Task: estimate the r²SCAN, of the electrons alone, at long wavelengths result for monoclinic O5Y2Zr [C2/c, no. 15].
Answer: linear birefringence 0.077 and n 2.042

Task: estimate the HSEsol, of the electrons alone, at long wavelengths result for tetragonal BeCd3Te4 [I-42m, no. 121].
Answer: linear birefringence 0.024 and n 2.684

Q: What does r²SCANh, of the electrons alone, at long wavelengths give for Ag2HgSiSeS3 [Cm]?
A: The linear birefringence is 0.142 and the n is 2.562.

Task: estimate the r²SCANh, of the electrons alone, at long wavelengths result for tetragonal BiCl2NdO2 [P4mm, no. 99].
Answer: linear birefringence 0.121 and n 2.154

Q: What does r²SCANh, of the electrons alone, at long wavelengths give for chalcopyrite As2BeSn?
A: The linear birefringence is 0.089 and the n is 3.269.

Task: estimate the HSEsol, of the electrons alone, at long wavelengths result for tetragonal Ca3MgSe4 [P4/mmm, no. 123].
Answer: linear birefringence 0.007 and n 2.315

Q: What does r²SCAN, of the electrons alone, at long wavelengths give for smithsonite (zinc carbonate) [R-3c, no. 167]?
A: The linear birefringence is 0.226 and the n is 1.800.
Measurements on ZnCO3 (R-3c) find a size of the birefringence of 0.228 (smithsonite, at 589 nm) and a refractive index of 1.7.

Q: What does PBEsol+U, on the structure from r²SCAN+rVV10, of the electrons alone, at long wavelengths give for orthorhombic Cs2MnSnTe4 [Fddd, no. 70]?
A: The linear birefringence is 0.390 and the n is 2.597.

Q: What does r²SCANh, of the electrons alone, at long wavelengths give for anatase TiO2 [I41/amd]?
A: The linear birefringence is 0.072 and the n is 2.356.
Experimentally, TiO2 (I41/amd) has a size of the birefringence of 0.073 (anatase, at 589 nm, uniaxial negative) and a refractive index of 2.55 (anatase, powder).

Task: estimate the r²SCANh, of the electrons alone, at long wavelengths result for wolframite-type scandium niobate [P2/c, no. 13].
Answer: linear birefringence 0.119 and n 2.169

Task: estimate the r²SCAN, of the electrons alone, at long wavelengths result for chalcopyrite cadmium silicon arsenide.
Answer: linear birefringence 0.018 and n 3.373

Task: estimate the PBE0, of the electrons alone, at long wavelengths result for trigonal Li2PbF6 (lithium hexafluoroplumbate) [P-31m, no. 162].
Answer: linear birefringence 0.007 and n 1.517